First-principles data

[r²SCAN fit to orders] tetragonal TlCuFe₂Se₂S₂ (No. 119), transition: Néel: MFA antiferromagnetic transition temperature T_N by energy-mapping analysis = 1559 K, Weiss temperature θ from a fit to spin-configuration energies = -1820 K